With DFT-r2SCAN, we obtain for the neutral Va_O defect in monoclinic CuMg2WO6 (No. 14) (site 4e at 0.2 0.71 0.39, O-rich) an unrelaxed defect formation energy of 5.18 eV and a change in total magnetization of 0.0 Bohr magnetons.

With r2SCAN+rVV10 with HSE06 band edges, we obtain for the N_Te defect in tetragonal ordered Cd0.5Zn0.5Te (No. 115) (in the growth that favours it most) a formation energy at the VBM for charge state 0 of 3.05 eV and a formation energy at the VBM for charge state -1 of 3.11 eV.

With DFT-HSE06, we obtain for the Ta_Al defect in α-aluminium oxide a (+2/+1) double donor level above the valence band of 4.37 eV, a (+2/+1) double donor level below the conduction band of 3.73 eV, a (+1/0) donor level above the valence band of 5.48 eV, a donor ionization energy (+1/0) of 2.61 eV, an acceptor ionization energy (0/−1) of 6.76 eV and a (0/−1) acceptor level below the conduction band of 1.34 eV.

With r2SCAN+rVV10, we obtain for the cubic ordered In0.875Al0.125Sb(100) surface (No. 216) (terminated by a half-occupied layer of In, with 4 Sb beneath) a mean in-plane tensile surface stress of 0.4 N/m.

With DFT-r2SCAN, we obtain for the (010) surface of Sr3Zn3Al (C2/m) (ending in Sr3Zn3Al over Sr3Zn3Al) an electron work function of 2.96 eV.

Calculations on the Va_Ag defect in tetragonal Ag2CuPS4 (No. 82) (site 2c at 0 0.5 0.25, in the growth that favours it most) with r2SCAN with HSE06 band edges yield a formation energy at the VBM for charge state +1 of 0.99 eV, a formation energy at the VBM for charge state 0 of 0.60 eV and a formation energy at the VBM for charge state -1 of 0.73 eV.

Calculations on the C_As–Si_B complex in cubic boron monoarsenide with DFT-HSE06 (remark: shallow levels aren't counted) yield an only stable defect charge of 0 e.

With DFT-HSE06, we obtain for the (11-1) surface of AgHfO(PO4) (C2/c) (ending in O over Hf, from the bulk band edges) a conduction band minimum below the vacuum level of 2.98 eV.

Calculations on C on Si's site next to interstitial O in diamond cubic Si (Fd-3m) with DFT-HSE06 yield a pairing energy (EF at the VBM, positive if bound) of 0.56 eV, a pairing energy (EF at midgap, positive if bound) of 0.56 eV, a pairing energy (EF at the CBM, positive if bound) of 0.56 eV and a pairing energy (neutral defects, positive if bound) of 0.56 eV.

Calculations on the (100) surface of TlTi5Se8 (C2/m) (ending in Se over Ti and, on the other side, ending in Se over TlTi) with DFT-r2SCAN yield a surface energy γ̄ (mean of top and bottom surfaces) of 0.58 J/m^2 and an isotropic part of the mean tensile surface stress of 0.1 N/m.

With DFT-r2SCAN, we obtain for a chemically disordered alloy of LaCuxAl1−xO3 (x = 0.25) (No. 167) an average volume per atom of 11.1 Å^3/atom.

With DFT-HSE06, we obtain for the tetragonal ZnBe3O4(103) surface (No. 121) (terminated by a half-occupied layer of O, with Zn beneath, from the bulk band edges) a conduction band minimum below the vacuum level of 1.20 eV.

With DFT-HSE06, we obtain for the Va_O defect in monoclinic ordered In0.5Ga1.5O3 (No. 8) (site 2a at 0.31 0 0.41) (remark: further charges may be stable; The perfect crystal gains by a distortion that a defect or a carrier set off in another calculation, so it is probably unstable at 0 K, and these numbers are for the undistorted form) a (+2/0) transition level above the valence band of 3.01 eV and a (+2/0) transition level below the conduction band of 0.34 eV.

With DFT-r2SCAN, we obtain for the orthorhombic SrPdIn(101) surface (No. 62) (SrPd-terminated, with Sr beneath) a Pd surface-atom displacement along the outward normal, referenced to the slab center of -0.31 Å and a Sr surface-atom displacement along the outward normal, referenced to the slab center of 0.04 Å.

Calculations on the H_i defect in monoclinic Bi3InMo2O12 (No. 15) with r2SCAN with HSE06 band edges yield a (+1/0) donor level above the valence band of 3.00 eV and a donor ionization energy (+1/0) of 0.96 eV.

With DD-RSH-CAM, we obtain for the Va_F defect in cubic potassium antimony hexafluoride (remark: By its imaginary polar vibration the perfect crystal would distort at 0 K, and these numbers are for the undistorted form) a (+1/0) donor level above the valence band of 8.72 eV, a donor ionization energy (+1/0) of 4.33 eV, an acceptor ionization energy (0/−1) of 9.66 eV and a (0/−1) acceptor level below the conduction band of 3.40 eV.

With DFT-HSE06, we obtain for the H_i defect in triclinic CuP10 (No. 2) a (+1/−1) transition level above the valence band of 1.14 eV and a (+1/−1) transition level below the conduction band of 0.53 eV.

With DFT-r2SCAN, we obtain for the (010) surface of Y3Co3Al (Cmcm) (ending in 2 Y over Co) an Y surface-atom displacement along the outward normal, referenced to the slab center of -0.25 Å.

Calculations on the N_Te defect in tetragonal copper indium ditelluride (No. 122) (in the growth that favours it most) with r2SCAN+rVV10 with HSE06 band edges yield a formation energy at the VBM for charge state 0 of 3.08 eV and a formation energy at the VBM for charge state -1 of 3.12 eV.

With DFT-r2SCAN, we obtain for the hexagonal ScCuGe(11-21) surface (No. 189) (terminated by 2 Ge, with 2 Sc beneath) an electron work function of 4.28 eV.

Calculations on a chemically disordered alloy of (BixRu1−x)2Te3 (x = 0.9585) (No. 166) with r2SCAN+rVV10 yield a formation enthalpy of -0.25 eV per atom.

With DFT-r2SCAN, we obtain for the cubic Co2FeAl(110) surface (No. 225) (Co2FeAl-terminated, with Co2FeAl beneath) a μ_loc (topmost Fe atoms) of 3.03 Bohr magnetons and a μ_loc (topmost Co atoms) of 1.61 Bohr magnetons.

With PBE0, we obtain for the F_O–W_Hf complex in monoclinic ordered Hf0.5Zr0.5O2 (No. 7) (an ordered alloy) (remark: some electrons of F_O–W_Hf(-2) may be the host's own) a (−1/−2) double acceptor level above the valence band of 5.29 eV.

Calculations on the triclinic CuPt2F12(001) surface (No. 2) (F-terminated, with F, F and Pt beneath) with r2SCAN+rVV10 (remark: The work function lies outside the usual range, so it may be wrong) yield a F surface-atom displacement along the outward normal, referenced to the slab center of -0.01 Å.